{"formula": "Ir-Bi compound IrBi2", "sg": "P2_1/c", "case": "(010) surface plane, t_film = 10.2 Å", "xc": "PBEsol", "work function [eV]": 4.34}
{"formula": "ordered In0.2Ga0.8P", "sg": "Imm2", "case": "(100) surface plane, t_film = 4.0 Å", "xc": "HSE06@PBE", "calculated band gap [eV]": 2.60}
{"formula": "Cu2TlTe2 (copper thallium telluride)", "sg": "I4/mmm", "case": "neutral Cu-on-Tl antisite (CuTl), simulation box of 25 atoms", "xc": "LDA", "electronic density of states near the Fermi level (within about 0.4 eV) [states/eV per atom]": 0.365}
{"formula": "ordered Zr1.5Ti0.5N", "sg": "Amm2", "xc": "PBE", "electronic density of states near the Fermi level (within about 0.2 eV) [states/eV per atom]": 0.522}
{"formula": "MnS (manganese sulfide)", "sg": "R-3m", "case": "Fe on the Mn site (FeMn), sublattice concentration 1/14", "xc": "LDA", "net μ_spin per cell [Bohr magnetons]": 1, "largest local magnetic moment (spin contribution) [Bohr magnetons]": 4.104}
{"formula": "SnO2 (tin oxide)", "sg": "I-42d", "xc": "PBE", "a-axis lattice constant [Å]": 5.835, "c [Å]": 8.135, "ρ [g/cm^3]": 3.614, "avg. NN distance rNN [Å]": 1.970, "smallest interatomic separation [Å]": 1.970, "lab value": "SnO2 (cassiterite, P42/mnm): density 6.9 g/cm³ (average for mineral)"}
{"formula": "TaNbO5 (tantalum niobium oxide)", "sg": "Cm", "case": "(010) surface plane, t_film = 9.6 Å", "xc": "PBE", "remark": "doubtful: it includes the strain energy of another functional's geometry", "E_surf [J m-2]": 0.62}
{"formula": "TlAs (thallium arsenide)", "sg": "F-43m", "case": "(110) surface plane, t_film = 6.7 Å", "xc": "r2SCAN", "remark": "doubtful: it includes the strain energy of another functional's geometry", "E_surf [J m-2]": 0.41}
{"formula": "Ti3NbC2 (titanium niobium carbide)", "sg": "Imm2", "case": "neutral Nb vacancy defect (VNb), relative to the pure elements, supercell of 24 atoms", "xc": "r2SCAN", "formation enthalpy [eV]": 4.31}
{"formula": "Mg-Al-Sn compound Mg6AlSn", "sg": "P-6m2", "xc": "PBEsol", "electronic density of states near the Fermi level (within about 0.4 eV) [states/eV per atom]": 0.426}
{"formula": "Mg-Hf compound MgHf", "sg": "R-3m", "xc": "r2SCAN", "electronic density of states near the Fermi level (within about 0.4 eV) [states/eV per atom]": 0.700}
{"formula": "Li-Pt compound LiPt", "sg": "P-6m2", "case": "(11-20) surface plane, t_film = 6.9 Å", "xc": "LDA", "work function [eV]": 3.63}
{"formula": "K2NaCl3", "sg": "P-3m1", "case": "Se substituting for Cl (next to 6 K), under +1.5% of biaxial strain in the (0001) plane ({111} on the underlying cubic axes), 8.33% Se", "xc": "PBEsol", "a-axis lattice constant [Å]": 4.314, "avg. dopant–NN distance (6 neighbors) [Å]": 3.204, "volume change per atom [%]": 1.785}
{"formula": "CuS3Sc3Te2", "sg": "P-62m", "xc": "PBE", "bulk modulus K [GPa]": 41}
{"formula": "BrFNa2", "sg": "P4/mmm", "xc": "AM05", "calculated largest energy gap near the Fermi level [eV]": 4.585, "calculated energy gap between occupied and unoccupied states [eV]": 4.585}
{"formula": "4H-Ge", "case": "(10-10) surface plane, 10.4-Å-thick slab passivated with hydrogen", "xc": "LDA", "ionization energy [eV]": 4.29}